At the AM05 level, HfRh (Pmma) shows a density of states within about 0.4 eV of the Fermi level of 0.817 states/eV per atom.
According to PBEsol, CoCu7 (P-6m2) (on the lattice of AgCu7) has a density of states within about 0.2 eV of the Fermi level of 0.790 states/eV per atom, a spin polarisation near the Fermi level of -54.73 % and a largest spin moment on one atom of 1.324 μB.
At the PBEsol level, SrNiCu4 (P-6m2) shows a formation energy of -0.05 eV per atom.
According to r2SCAN0, V2O5 (vanadium pentoxide) (Pbam) has a computed band gap of 3.50 eV. Experimentally, V2O5 (Pmmn) has a band gap of 2.2 eV.
According to HSE06+D3, C4H4N8 (P21/c) (external pressure of 0.5 GPa) (remark: doubtful) has a hole mass (harmonic mean over directions) of 2.990 m_e.
According to PBEsol, MnCoNi2 (Pmmm) has a lattice constant a of 2.462 Å, a lattice constant b of 3.503 Å, a lattice constant c of 4.940 Å, a density of 9.012 g/cm³, a mean distance to the nearest neighbour of 2.439 Å and a shortest distance from Ni to its first shell of neighbours of 2.417 Å.
At the HSE06 level, ordered HgSe0.5Te0.5 (P-4m2) (P-4m2 ordering, 67% unlike pairs) (remark: doubtful: it includes the strain energy of another functional's geometry) shows an energy relative to the P-4m2 order with 33% unlike pairs of 2.701 meV/atom.
According to mTASK, C18H14N2S4 (P21/c) has a hole mass (harmonic mean over directions) of 5.015 m_e.